| Crystal | Space group | Case | Functional | Surface energy per unit area [J/m²] |
|---|---|---|---|---|
| NiAs-type SnCu | - | (10-10) face, 10.7 Å film | DFT-PBEsol | 0.97 |
| rhombohedral Si2CGe | R3m | (11-20) face, 3.4 Å film | DFT-PBE | 0.44 |